Simulation summary

Formula & Symmetry & Theory & Lowest Γ-point phonon frequency excluding acoustic modes (imaginary reported as negative) [1/cm] \\
\hline
Sr2B2O5 (strontium pyroborate) & Immm & MACE-MPA-0 (machine-learned potential) & -103.1 \\
LiBiO3 & R3c & MACE-MPA-0 (machine-learned potential) & 114.4 \\
LuScGe2O7 & C2 & DFT (PBEsol) & 70.94 \\
FeNi3S4 & P-43m & DFT (PBEsol) & 119.0 \\